DFT results

Calculations on the (112) surface of tetragonal LaNi₂P₂ in I4/mmm, tetragonal (treated as non-magnetic) with GGA-PBE yield an E_surf of 1.05 J m-2. Calculations on the (100) surface of Ti5CuSb2 in I4/mcm with r²SCAN yield an E_surf of 1.45 J m-2. With r²SCAN, we obtain for the (111) surface of cubic Ba₂PdSb in Fm3̄m, cubic an E_surf of 0.30 J m-2. With r²SCAN, we obtain for the (202̄1) surface of hexagonal YRh₃B₂ in P6/mmm, hexagonal an E_surf of 1.96 J m-2. With GGA-PBE, we obtain for the (10-11) surface of La5Pb3Se in P63/mcm an E_surf of 0.82 J m-2. With r2SCAN+rVV10, we obtain for the (101) surface of BaSeS in P-1 an E_surf of 0.44 J m-2. With GGA-PBE, we obtain for the (112) surface of tetragonal LaAl₃Ge in I4mm, tetragonal an E_surf of 0.68 J m-2. With r²SCAN, we obtain for the (011̄) surface of triclinic PtSi₅₁ in P1, triclinic an E_surf of 1.60 J m-2. With r²SCAN, we obtain for the (100) surface of cubic NaWO₃ an E_surf of 1.21 J m-2. Calculations on the (001) surface of PbFCl-type calcium hydride chloride with r2SCAN+rVV10 yield an E_surf of 0.25 J m-2. With r²SCAN, we obtain for the (010) surface of Ti3Rh9Pt6H2 in C2 an E_surf of 1.26 J m-2. Calculations on the (10-17) surface of Th2CN in R-3m with GGA-PBE yield an E_surf of 1.05 J m-2. With r2SCAN+rVV10, we obtain for the (111) surface of LaWN3 in Pna21 an E_surf of 1.79 J m-2. Calculations on the (100) surface of monoclinic Ba₂Pd₂Zn in C2/c, monoclinic with r²SCAN yield an E_surf of 0.45 J m-2. With GGA-PBE, we obtain for the (100) surface of tetragonal CrBe in P4/mmm, tetragonal (treated as non-magnetic) an E_surf of 3.07 J m-2. With r²SCAN, we obtain for the (001) surface of tetragonal SrIr₂Ge₂ in I4/mmm, tetragonal (alternative slab cut) an E_surf of 1.02 J m-2.